| Compound | Space group | Case | Theory | Remark | Result |
|---|---|---|---|---|---|
| BaBS3 | P1 | neutral S vacancy (site 1 of 6), 30-atom cell, from the pure elements | r²SCAN | - | E_f 2.31 eV |
| Sc3Ni8In | P3m1, no. 156 | neutral scandium vacancy defect (Vac_Sc) (next to 12 Ni and 4 Sc), 36-atom cell | r²SCAN | - | mean outward relaxation of the nearest neighbours around the defect -0.040 Å; maximum change in position of a host atom 0.381 Å |
| TiVGe | I4/mmm, no. 139 | - | LDA | - | theoretical electronic band gap 0.00 eV |
| Mg2Pt9Ag | P4/mmm, no. 123 | zinc dopant on a magnesium site (Zn_Mg), 1 in 4 | r²SCAN | - | substitution energy 1.06 eV |
| (110) Ti4Al5 surface | I4/mmm, no. 139 | 12.2 Å film | SevenNet-0 (machine-learned potential) | - | γ_surf 1.63 J m-2 |
| MoPt6Ni5 | Immm, no. 71 | - | PBEsol+DMFT | - | maximum PM-phase persistent d-shell moment 0.410 μB; largest instantaneous d-shell magnetic moment 1.780 μB; quasiparticle mass enhancement 1/Z 1.657 |
| CaPtSiGe2 | I4mm | - | PET-MAD-S 1.6 (machine-learned potential) | - | compression modulus 87 GPa |
| GaAl5 | P-6m2 | (11-20) surface, 5.7 Å film | HSE06 | doubtful | electron work function 4.00 eV |
| (110) La2InGa surface | P4/mmm, no. 123 | 5.4 Å film | r²SCAN | doubtful | DOS within ~0.2 eV of EF 0.717 states/eV per atom |
| germanium diselenide | Fdd2, no. 43 | rhenium dopant on a germanium site (Re_Ge) (site 1 of 2), 1 in 12 | r²SCAN | - | total spin moment per cell 1 μB; highest spin moment of any atom 0.608 μB |
| Ga6NPAs4 | Cm, no. 8 | neutral gallium vacancy defect (Vac_Ga) (site 4 of 6), 36-atom cell, from the pure elements | PET-MAD-S 1.6 (machine-learned potential) | - | E_f 3.30 eV |
| NbFe8Al3 | P3m1 | - | r2SCAN+rVV10 | - | DOS within ~0.4 eV of EF 0.634 states/eV per atom; spin polarization around the Fermi energy -12.10 %; highest spin moment of any atom 2.466 μB |
| (100) SrRhZn surface | P4/nmm, no. 129 | 4.5 Å film | AM05 | - | electron work function 2.07 eV |
| Pd4NiCu3 | P4/mmm, no. 123 | neutral copper on the palladium site (Cu_Pd), 32-atom cell, from the pure elements | PBEsol | - | E_f 0.17 eV |
| Co5Ni3Si4 | Pm | Ge substituting for Si (site 4 of 4), 1 in 8 | r2SCAN+rVV10 | - | DOS within ~0.4 eV of EF 0.777 states/eV per atom |
| TaMo7N8 | Cm, no. 8 | neutral molybdenum vacancy defect (Vac_Mo) (site 4 of 5), 32-atom cell | r²SCAN | - | DOS within ~0.4 eV of EF 0.402 states/eV per atom |
| Sc3Zn4Si2 | P-62m | (10-10) surface, 11.1 Å film | HSE06 | - | theoretical electronic band gap 0.00 eV |
| SrSc2TiO6 | Pmn21, no. 31 | neutral interstitial hydrogen (H_i), 40-atom cell | DD-r2SCANH | doubtful | theoretical widest gap in the density of states around EF 2.972 eV |
| Cu3Ge | Pm-3m | (311) surface, 11.0 Å film | optPBE-vdW | doubtful: it includes the strain energy of another functional's geometry | γ_surf 1.17 J m-2 |
| K3WO3F3 | R3, no. 146 | barium dopant on a potassium site (Ba_K) (site 2 of 3), 1 in 12 | PBEsol | - | total spin moment per cell 1 μB; highest spin moment of any atom 0.121 μB |
| (001) Ru4Ir4Ni surface | I4/mmm, no. 139 | 5.6 Å film | r²SCAN | - | DOS within ~0.2 eV of EF 1.242 states/eV per atom |
| SrCaSeS3 | Aem2, no. 39 | - | HSE06 | - | mixing energy relative to SrCaSe4 and SrCaS4 in the P4/nbm structure 14.21 meV/atom |
| CsHSe | P-1 | neutral Se vacancy, 36-atom cell, from the pure elements | PBEsol | - | E_f 2.05 eV |
| Ta5Mo4Co | - | slab model of the (110) surface, about 9 Å thick, with Ni for the outermost Co | PBEsol | - | DOS within ~0.2 eV of EF 0.814 states/eV per atom |
| (100) KCeSe4 surface | P4/nbm, no. 125 | 6.3 Å film | r²SCAN | - | total magnetic moment per atom 0.17 μB/atom |
| Mo3Re2S10 | Cm, no. 8 | neutral molybdenum vacancy defect (Vac_Mo) (site 1 of 3), 30-atom cell | HSEsol+SOC | doubtful: the average over energy may be far from the value at the Fermi level itself, and can even change the other way | DOS within ~0.4 eV of EF 0.159 states/eV per atom |
| Nb4Cu3 | Cmmm, no. 65 | molybdenum dopant on a niobium site (Mo_Nb) (15-fold site), 1 in 16 | r2SCAN+D3(BJ)-ATM+SOC | doubtful: it includes the strain energy of another functional's geometry | substitution energy 0.49 eV |
| Y4AsSe3 | Pm-3m, no. 221 | phosphorus dopant on a selenium site (P_Se), 1 in 12 | HSE06 | - | DOS within ~0.4 eV of EF 0.364 states/eV per atom |
| L21 TiRu2Si | - | - | PBEsol | - | formation energy -0.92 eV/atom |
| Mg7Y3Ru | P63/mmc, no. 194 | nickel dopant on a ruthenium site (Ni_Ru), 1 in 4 | MACE-MPA-0 (machine-learned potential) | - | substitution energy 0.05 eV |
| HfZr3Ni6 | Cm | - | N12 | - | DOS within ~0.4 eV of EF 0.989 states/eV per atom; mixing energy relative to Zr2Ni3 and Hf2Ni3 in the Cmce structure 0.196 meV/atom |
| CaZn3Ga | I4mm, no. 107 | tin dopant on a gallium site (Sn_Ga), 1 in 5 | r2SCAN+D3(BJ)-ATM+SOC | doubtful: it includes the strain energy of another functional's geometry | substitution energy 0.05 eV |